| compound | space group | case | theory | remark | result |
|---|---|---|---|---|---|
| monoclinic La2SiO5 | P21/c, no. 14 | substitutional zirconium on the lanthanum site, 4e Wyckoff site, (x, y, z) = (0.01, 0.12, 0.23) | r2SCAN with HSE06 band edges | - | charge-state transition level (+1/0) referenced to the VBM 5.26 eV; charge-state transition level (+1/0) under the CBM 0.97 eV; charge-state transition level (0/−1) referenced to the VBM 5.60 eV; charge-state transition level (0/−1) under the CBM 0.64 eV; charge-state transition level (−1/−2) referenced to the VBM 5.82 eV; charge-state transition level (−1/−2) under the CBM 0.42 eV |
| BaYAgTe3 | Cmcm | interstitial H | r2SCAN+rVV10 with HSE06 band edges | further charges may be stable | charge-state transition level (+1/−1) referenced to the VBM 0.62 eV; charge-state transition level (+1/−1) under the CBM 0.74 eV |
| trigonal MoSeS | P-3m1, no. 164 | vacancy on the molybdenum sublattice | r2SCAN+rVV10 with HSE06 band edges | further charges may be stable | charge-state transition level (−2/−3) referenced to the VBM 1.16 eV; charge-state transition level (−2/−3) under the CBM 0.13 eV |
| rhombohedral B6P | R-3m, no. 166 | vacancy on the boron sublattice, 18h position, fractional coordinates 0.1, 0.9, 0.38 | r2SCAN with HSE06 band edges | - | charge-state transition level (−1/−2) referenced to the VBM 3.02 eV; charge-state transition level (−1/−2) under the CBM 0.19 eV |
| α-Al2O3 | - | oxygen divacancy (V_O–V_O) | hybrid DFT (HSE06) | v_O–v_O(-4) may not be converged; the host may rearrange around v_O–v_O(-4) | charge-state transition level (−2/−4) referenced to the VBM 8.09 eV; charge-state transition level (−2/−4) under the CBM 0.01 eV |
| monoclinic SiSe2 | P21/c, no. 14 | substitutional manganese on the silicon site, 4e Wyckoff site, (x, y, z) = (0.12, 0.06, 0.12) | r2SCAN+rVV10 with HSE06 band edges | - | charge-state transition level (+1/0) referenced to the VBM 0.15 eV; charge-state transition level (+1/0) under the CBM 3.09 eV; charge-state transition level (0/−1) referenced to the VBM 1.32 eV; charge-state transition level (0/−1) under the CBM 1.92 eV; charge-state transition level (−1/−2) referenced to the VBM 2.44 eV; charge-state transition level (−1/−2) under the CBM 0.80 eV |
| Sr2ZrO4 | Pbam | Sr vacancy | r2SCAN with HSE06 band edges | - | charge-state transition level (+4/+2) referenced to the VBM 0.28 eV; charge-state transition level (+4/+2) under the CBM 4.83 eV; charge-state transition level (+2/+1) referenced to the VBM 0.75 eV; charge-state transition level (+2/+1) under the CBM 4.36 eV; charge-state transition level (−1/−2) referenced to the VBM 1.16 eV; charge-state transition level (−1/−2) under the CBM 3.95 eV |
| tetragonal BaCu2O2 | I41/amd, no. 141 | vacancy on the oxygen sublattice | DD-RSH-CAM | further charges may be stable | charge-state transition level (+2/+1) referenced to the VBM 0.16 eV; charge-state transition level (+2/+1) under the CBM 3.36 eV; charge-state transition level (+1/0) referenced to the VBM 1.50 eV; charge-state transition level (+1/0) under the CBM 2.02 eV |
| NbO2 | I41/a | interstitial H | hybrid DFT (HSE06) | further charges may be stable | charge-state transition level (+1/−1) referenced to the VBM 1.24 eV; charge-state transition level (+1/−1) under the CBM 0.04 eV |
| orthorhombic GaAl4P5 | Imm2, no. 44 | vacancy on the gallium sublattice | hybrid DFT (HSE06) | - | charge-state transition level (+3/+1) referenced to the VBM 0.79 eV; charge-state transition level (+3/+1) under the CBM 1.49 eV; charge-state transition level (+1/−1) referenced to the VBM 1.25 eV; charge-state transition level (+1/−1) under the CBM 1.02 eV; charge-state transition level (−1/−2) referenced to the VBM 1.27 eV; charge-state transition level (−1/−2) under the CBM 1.01 eV |
| chalcopyrite CuAlSe2 | I-42d | interstitial H | r2SCAN with HSE06 band edges | - | charge-state transition level (+1/−1) referenced to the VBM 0.94 eV; charge-state transition level (+1/−1) under the CBM 1.34 eV |
| hafnon (HfSiO4) | - | hydrogen-hydrogen pair (H_i–H_i) | PBE0 | - | charge-state transition level (+2/0) referenced to the VBM 4.24 eV; charge-state transition level (0/−2) referenced to the VBM 5.90 eV |